{"compound": "Pt₂Si₃", "space_group": "No. 194", "system": "(0001) slab, 12.1 Å film", "method": "LDA", "density of states N(E) averaged over approximately EF ± 0.2 eV [states/eV per atom]": 0.305}
{"compound": "Co2HfSi2", "space_group": "I4/mmm", "method": "PBE", "density of states N(E) averaged over approximately EF ± 0.2 eV [states/eV per atom]": 0.492}